DFT results

[r2SCAN+SOC] Zn4HgMgTe6 (Cm), neutral copper interstitial (Cu_i), 36-atom cell, from the pure elements (remark: doubtful: it includes the strain energy of another functional's geometry): formation energy = 1.9 eV
[vdW-DF3-opt2] TaNbW6 (Cmmm), neutral Ta-on-Nb antisite, 32-atom cell, from the pure elements (remark: doubtful: it includes the strain energy of another functional's geometry): formation energy = -0.1 eV
[DFT (LDA)] NiY6Sb2 (P-62m), neutral yttrium self-interstitial (Y_i), 27-atom cell, from the pure elements (remark: doubtful: it includes the strain energy of another functional's geometry): formation energy = 1.2 eV
[r2SCAN+D3(BJ)] Hg2ZnO3 (Cmc21), neutral O vacancy (2-fold site), 36-atom cell, from the pure elements (remark: doubtful: it includes the strain energy of another functional's geometry): formation energy = 1.8 eV
[MACE-MPA-0 (machine-learned potential)] Nb2CN (P-6m2), neutral N vacancy (site 1 of 2), 48-atom cell, from the pure elements: formation energy = 3.0 eV